Crystal & Case & Functional & Remark & Potential energy referenced to the undisturbed surface and a distant projectile [eV] \\
\hline
F-passivated 2×1 Si(100) surface with each dimer atom capped by a single F & one impact of a neutral 5 eV F atom, incident along the normal, aimed at a point 0.1 Å from the highest Si atom, on a line that passes 0.59 Å from F 1.5 Å above the top and 0.10 Å from Si at the top, slab at 0 K, at the moment of the greatest force on the projectile & PBEsol on r2SCAN geometries & not checked against measurements; one trajectory, not a mean & -0.38 \\